| crystal | space group | case | method | remark | result |
|---|---|---|---|---|---|
| (2×1)-reconstructed Si(001) slab with the remaining surface sites capped by Cl atoms | - | reaction I* + H* → HI(g) (recombinative desorption) at the two atoms of one dimer (Si-I and Si-H), in-plane supercell area of 2.36 nm² | HSE06-D3(BJ)//r2SCAN+rVV10 | r2SCAN+rVV10 missed its lab check on barriers; the saddle may be that of another motion | activation barrier 2.40 eV; reverse barrier (from the adsorbed products) 0.10 eV; overall barrier (largest rise from any state to a later one, desorption included) 3.19 eV |
| CH2C(O)CHC(CH)O* → CH2C(O)CHC(C)O* + H* on Rh(100) | - | - | harmonic transition-state theory on RPBE//rev-vdW-DF2 | - | log10 of the forward rate constant in s⁻¹ (200 °C) 9.8; log10 of the forward rate constant in s⁻¹ (300 °C) 10.6; log10 of the forward rate constant in s⁻¹ (400 °C) 11.1; log10 of the backward rate constant in s⁻¹ (300 °C, per site at unit coverages) 6.7 |
| p(2×1)-O/W(110) (0.5 ML, threefold hollow) | - | Cl atom (bonded to 3 W of the surface) of reacted HfCl4 (split into Cl3Hf (on O and W) and Cl (on W)), adsorbed at a surface density of 0.88 × 10¹⁴ per cm² | PBEsol ΔSCF on r2SCAN+rVV10 geometries | not checked against measurements; other products may be lower | core-level Cl 2p3/2 binding-energy shift (relative to Cl bonded to Hf in gaseous HfCl4, after adding the adsorbate-free surface's work function) -1.65 eV |
| aqueous-phase Si–O bond cleavage of Si(NH2)2(OH)–OSiH3 (silicon oxynitride cluster) by HF alongside HCl | - | 3 extra explicit H2O, [preassociated etchant] = 1 M, associative mechanism | B3LYP-D4/C-PCM | this method missed its lab check; probably overstates the barrier, as another protonated group would leave first; another path, with a much lower barrier, may be taken instead | Gibbs energy rise at 25 °C (between the two points that set ωB97M-V's barrier) 41.4 kJ/mol |
| cobalt disilicide | Fm-3m | added Cu atom, Co-site kick-out, with the displaced Co kept in the cell | r²SCAN | - | Bader charge of Cu -0.89 e; magnetic moment of Cu 0 μB; relaxation volume 5.9 Å³; shortest Cu-Si distance 2.30 Å |
| rutile tin(IV) oxide | P4_2/mnm | Ni at an interstitial site, q = +2, S = 2/2, n_def = 1×10²⁰ cm⁻³, without phonon–carrier scattering, orientational average | HSE06 (partly with r2SCAN force constants) + T-matrix and Boltzmann transport | the same calculation in r2SCAN missed its lab check on dopants that give free carriers; the defect's scattering is probably a little low; leaves out scattering by the defect's spin or reorientation | lattice thermal conductivity at 300 K (free paths limited by boundaries to 20 nm) 9.65 W/(m K); lattice thermal conductivity at 300 K (free paths limited by boundaries to 100 nm) 16.5 W/(m K); lattice thermal conductivity at 300 K (free paths limited by boundaries to 1000 nm) 25.4 W/(m K) |
| Si3H8 adsorbed on Ru/Si-terminated CsCl-type RuSi(110) precovered with 6.2 CO per nm² | - | 0.97 nm² cell | r2SCAN+rVV10//rev-vdW-DF2 | the same calculation in rev-vdW-DF2 missed its lab check on clean surfaces; it may split as it lands; an adsorbate has partly split | change in adsorption energy from the clean surface (positive if weaker) 2.83 eV |
| cubic diamond (Fd-3m) with 1.56% substitution of C by As (dopant density 2.8×10²¹ cm⁻³) | - | periodic dopants in charge state q = 0, undoped lattice parameters from r2SCAN, w/o SOC | LAK on r2SCAN geometries | the same calculation in HSE06 missed its lab check | computed change in the band gap on doping (between the host-like band edges) -0.223 eV |
| tungsten monocarbide | P-6m2 | B diffusing interstitially, kick-out of C by B, fastest direction, within the (001) plane | PBEsol + harmonic transition-state theory on rescaled r2SCAN geometries and vibrations | not checked against measurements; a lower path may have been missed | log10 of the diffusivity in m²/s (100 °C) -64.6; log10 of the diffusivity in m²/s (400 °C) -38.5; log10 of the diffusivity in m²/s (800 °C) -26.4; activation energy of diffusion (Arrhenius slope at 400 °C) 4.34 eV; log10 of the diffusion prefactor D0 in m²/s (400 °C) -6.0 |
| hexagonal La2O3 | P-3m1 | Bi on La's site, net spin 1 μB at charge +1 and 0 μB at charge 0 | r2SCAN + one-dimensional multiphonon theory with HSE06 coupling | one charge is never the lowest (negative U); the host also self-traps holes; from an extrapolated curve; such values missed their lab check badly, and real capture can be far faster | direct multiphonon capture cross-section at 300 K (hole capture at charge 0) 3.9e-15 cm² |
| interstitial H near the interface of Si3N4 on GaN(1-100) | - | 3.4 Å into the amorphous Si3N4 from interface 2, bonded to 1 N at charge +1, bonded to 1 Si at charge -1, Fermi level at the VBM of GaN, against H2 molecules | HISS | one site in one model; not checked against measurements | formation energy (charge -1) 4.37 eV |
| a-InGaZnO (In:Ga:Zn = 1:3:2) | - | In atom (bonded to 5 O; 3.36 Å from the defect) at interstitial H (charge +1; as a hydroxyl; nearest metals Ga at 2.4 Å, Ga at 2.5 Å, Ga at 2.5 Å, Zn at 2.6 Å and In at 3.1 Å) | r²SCAN | such values missed their lab check, which had only other elements; a learned potential made the glass | quadrupole coupling C_Q of ¹¹⁵In 290 MHz; field-gradient asymmetry η 0.31 |